Computed values

| crystal | symmetry | functional | absolute value of the spin moment μS at the Ni site (SOC included) [Bohr magnetons] |
|---|---|---|---|
| ZrNiPtZn | No. 216 | DFT (r2SCAN) | 0.46 |